An O atom (bonded to 2 In and 2 Zn; 2.98 Å from the defect) at an O vacancy holding one H (charge +1; as H on metal; the missing O was bonded to 4 In; nearest metals In at 2.1 Å, In at 2.2 Å, In at 2.4 Å, In at 2.7 Å and Zn at 3.0 Å) in amorphous In-Ga-Zn-O (In:Ga:Zn = 2:1:3) was studied in HSE06 on r²SCAN geometries (remark: such values missed their lab check; a learned potential made the glass), where its quadrupole coupling C_Q of ¹⁷O equals 3.07 MHz.

Within LAK on r²SCAN geometries, an O atom (bonded to 3 Ga at 1.80 to 2.17 Å) in amorphous GaZnO_x (Ga/Zn = 5/1) (pristine structure from quench run 5) (remark: such values missed their lab check; a learned potential made the glass; the sign means little, as η is near 1) is found to have a quadrupole coupling C_Q of ¹⁷O of -5.27 MHz.

Within HSE06 on r²SCAN geometries, an O atom (bonded to 3 Ga; 3.05 Å from the defect) at an O vacancy holding one H (charge -1; as H on metal; the missing O was bonded to 2 Ga; nearest metals Ga at 1.9 Å, Ga at 2.3 Å, Zn at 2.6 Å, Ga at 2.9 Å and Zn at 3.0 Å) in amorphous In-Ga-Zn-O (In:Ga:Zn = 1:4:1) (remark: such values missed their lab check; a learned potential made the glass; metals trap two of the electrons, and in HSE06 such forms are almost never as stable as charge +1; the sign means little, as η is near 1) is found to have a quadrupole coupling C_Q of ¹⁷O of 3.43 MHz.

An O atom (bonded to 4 In; 2.73 Å from the defect) at an O vacancy holding one H (charge +1; as H on metal; the missing O was bonded to 4 In; nearest metals In at 2.1 Å, In at 2.1 Å, In at 2.4 Å, In at 2.5 Å and Ga at 3.4 Å) in amorphous InGaO_x (In/Ga = 2/1) was studied in r²SCAN (remark: such values missed their lab check; a learned potential made the glass), where its quadrupole coupling C_Q of ¹⁷O equals 3.66 MHz and its field-gradient asymmetry η equals 0.66.

An O atom (bonded to 3 In and 1 Zn; 2.79 Å from the defect) at two interstitial H from a split H2 (charge 0; as one H on metal and a hydroxyl; the metals nearest to either H are Zn at 1.6 Å, Zn at 2.4 Å, In at 2.5 Å, Zn at 2.6 Å and In at 2.7 Å) in amorphous In-Zn oxide (In:Zn = 2:1) was studied in r²SCAN (remark: such values missed their lab check; a learned potential made the glass), where its quadrupole coupling C_Q of ¹⁷O equals 3.79 MHz and its field-gradient asymmetry η equals 0.26.

An O atom (bonded to 2 In and 1 Ga; 3.05 Å from the defect) at interstitial H (charge +1; as a hydroxyl; nearest metals Ga at 2.3 Å, Ga at 2.5 Å, In at 2.7 Å, In at 2.8 Å and Ga at 3.3 Å) in amorphous InGaO_x (In/Ga = 1/1) was studied in LAK on r²SCAN geometries (remark: such values missed their lab check; a learned potential made the glass; includes a lasting rearrangement of the glass), where its quadrupole coupling C_Q of ¹⁷O equals 5.08 MHz.

An O atom (bonded to 1 In, 1 Ga and 1 Zn; 3.38 Å from the defect) at an O vacancy (charge +2; the missing O was bonded to 1 In, 1 Ga and 1 Zn; nearest metals Ga at 2.1 Å, Zn at 2.1 Å, In at 2.2 Å, Ga at 3.1 Å and Ga at 3.3 Å) in amorphous In-Ga-Zn oxide (In:Ga:Zn = 3:2:1) was studied in HSE06 on r²SCAN geometries (remark: such values missed their lab check; a learned potential made the glass), where its quadrupole coupling C_Q of ¹⁷O equals 5.10 MHz.

Within r²SCAN, an O atom (bonded to 2 In and 2 Ga; to 1 In and 2 Ga without the defect; 2.84 Å from the defect) at interstitial H (charge -1; as H on metal; nearest metals Ga at 1.8 Å, In at 2.0 Å, In at 2.1 Å, Ga at 3.0 Å and Ga at 3.6 Å) in amorphous InGaO_x (In/Ga = 1/2) (remark: such values missed their lab check; a learned potential made the glass; usually not the lowest form at this charge) is found to have a quadrupole coupling C_Q of ¹⁷O of -2.29 MHz and a field-gradient asymmetry η of 0.84.